First-principles data

At the PBEsol level, LiCu3O8 (Amm2, no. 38) (remark: without LO-TO splitting) shows a top optical phonon of 828 cm-1.
At the PBEsol level, Ag2CdSiSe4 (I-4) shows a hole mass (harmonic mean over directions) of 0.804 m_e.
At the PBEsol level, KPb2AsF2 (P-6m2, no. 187) (P = 2 GPa) shows a lattice constant a of 3.867 Å, a lattice constant c of 10.15 Å, a density of 7.152 g/cm³ and a mean distance to the nearest neighbour of 2.781 Å.
According to LDA, cubic CoO (Fm-3m, no. 225) (remark: not the ground state) has a density of states within about 0.2 eV of the Fermi level of 1.895 states/eV per atom, a mean Fermi velocity of 1.347 10⁵ m/s, a spin polarisation near the Fermi level of -75.79 % and a largest spin moment on one atom of 2.441 μB. When it is measured, the ordered moment is 3.8 μB (NaCl type, for Co, extrapolated to 0 K).
At the WC level, Al5P2As2Sb (Imm2) shows a mean electron mass of 0.35 m_e.
At the PW91 level, CoAs (P6_3/mmc, no. 194) shows an energy of formation of -0.1 eV/atom. As measured, CoAs (Pnma) has a formation enthalpy of -40.6 kJ/mol (298.15 K).
At the LDA level, CrVS4 (P-6m2) (+1.5% biaxial strain in the (0001) plane, other dimensions held) (remark: doubtful) shows an energy relative to the unstrained cell of 6.024 meV/atom and a mean in-plane stress, positive in tension of 3.942 GPa.
At the PBE+D3(BJ) level, Mo3ReS4Se4 (Pm, no. 6) (+2.4% biaxial (001) strain at constant perpendicular cell length) shows a density of states within about 0.4 eV of the Fermi level of 0.268 states/eV per atom, an energy relative to the unstrained cell of 12.73 meV/atom and a mean in-plane stress, positive in tension of 4.403 GPa.
At the PBEsol level, ZnTe2O5 (Pbcn, no. 60) shows an energy of formation of -1.2 eV/atom.
At the LDA level, TaVO5 (P2/m) (at 5 GPa) (remark: doubtful) shows a mean electron mass of 0.81 m_e.
According to PBE+D3(BJ), Au2ClBr (I4_1md, no. 109) (-3.6% biaxial (001) strain at constant perpendicular cell length) has a theoretical band gap of 1.9 eV.
At the PBEsol level, 8H-ZnS (relaxed from P63mc polymorph 1) shows a lattice constant a of 3.788 Å, a lattice constant c of 24.77 Å, a density of 4.206 g/cm³, a mean distance to the nearest neighbour of 2.320 Å and a shortest distance from Zn to another atom of 2.319 Å. In the lab, it shows a = 3.82, c = 24.96 Å (8H). In the lab, ZnS (α (hexagonal), P63mc) shows a density of 4.09 g/cm³ (theoretical density).